Calculated properties

solute GeHF₂-SiH₃ in liquid H2O, before reaction begins at the bond denoted by the dash; ωB97M-V/SMD//B3LYP-D4; WBI of the Ge–Si bond to the leaving group 0.94; IAO-derived charge of the germanium center 1.15 e; IAO charge on the leaving Si 0.45 e; ε_HOMO -10.631 eV; E(LUMO) (may correspond to a diffuse state) 1.048 eV
third transition state in the aqueous oxidation of the Ge-Si bond of Ge(SiH3)(OH)2-SiH3 (a cluster model of SiGe) by HO2⁻, 3 further explicit waters, etchant at 1 mol/L, multistep oxidation; at this point: Ge-Si breaks; ωB97M-V/SMD//B3LYP-D4; WBI of the Ge–Si bond to the leaving group 0.30; IAO-derived charge of the germanium center 0.52 e; IAO charge on the leaving Si 0.88 e
second intermediate in the aqueous cleavage of the Ge-Si bond of GeF3-SiH3 (a cluster model of SiGe) by F⁻, 3 further explicit waters, etchant at 1 mol/L, associative path; at this point: adduct; ωB97M-V/SMD//B3LYP-D4; WBI of the Ge–Si bond to the leaving group 0.89; IAO-derived charge of the germanium center 1.46 e; IAO charge on the leaving Si 0.37 e; new-bond Ge–O Wiberg index 0.29
first transition state in the aqueous oxidation of the Ge-Si bond of GeH2(SiH3)-SiH3 (a cluster model of SiGe) by HO2⁻, 6 further explicit waters, etchant at 1 mol/L, multistep oxidation; at this point: Si-O forms; ωB97M-V/SMD//B3LYP-D4; WBI of the Ge–Si bond to the leaving group 0.98; IAO-derived charge of the germanium center 0.04 e; IAO charge on the leaving Si 0.47 e